Compound	Symmetry	Case	Theory	Remark	Result	experiment
H1 S2 Sc1	Cmc2_1	+1% biaxial strain parallel to (010)	DFT-LDA	-	computed smallest direct gap 1.567 eV	-
ordered Ba0.5Ca0.5SnO3	P4/mmm	-	DFT-LDA	-	shear modulus (Hill average) 91.49 GPa; Young's modulus (Hill average) 232.8 GPa; elastic constant C11 322.5 GPa; elastic constant C12 99.69 GPa; elastic constant C13 89.58 GPa	-
ordered InP0.5As0.5	F-43m	-	DFT (PBEsol)	-	volume 26.8 Å³/atom	-
CdZnSeTe	P3m1	on the lattice of MgZnSeTe	DFT (PBEsol)	-	lowest optical phonon at the zone centre (negative if imaginary) 33.06 cm⁻¹	-
C1 Ge1 Si4	Imm2	+3% uniaxial strain parallel to [100]	GFN1-xTB (tight binding)	-	volume 18.3 Å³/atom	-
Br6 Mo1 V1	P-31m	-	r²SCAN+rVV10	doubtful: it includes the strain energy of another functional's geometry	formation energy -1.16 eV/atom	-
ordered In0.5Ga0.5Se	-	two-dimensional crystal	rev-vdW-DF2	-	hole mass (harmonic mean over directions) 3.248 m_e	-
Al2 F9 Ga1	P4/mmm	-0.5% uniaxial strain parallel to [110]	DFT (PBEsol)	-	mean transverse strain 0.166 %	-
2H-zinc sulfide	-	-3.6% uniaxial strain parallel to [11-20]	GW (G0W0 from PBE)	-	computed smallest direct gap 3.296 eV	unstrained ZnS (2H, P63mc): band gap = 3.91 eV (2 K, gap at Gamma)
C4 Hf1 Nb1 Ta2	P2/m	+3% [010]/[001] shear strain	DFT (PBEsol)	doubtful: a label or description may not fit the structure that was computed	density of states within about 0.2 eV of the Fermi level 0.313 states/eV per atom; energy relative to the unstrained cell 7.082 meV/atom; shear stress 6.664 GPa	-
LaCu2Si	R-3m	-	PET-OMat-S (machine-learned potential)	-	shear modulus (Hill average) 36.80 GPa; Young's modulus (Hill average) 96.48 GPa; elastic constant C11 162.9 GPa; elastic constant C12 62.76 GPa; elastic constant C13 57.52 GPa; elastic constant C33 104.4 GPa	-
half-Heusler TaFeSb	F-43m	-1.5% uniaxial strain along [110]	DFT (PBE)	doubtful	mean electron effective mass 0.34 m_e	-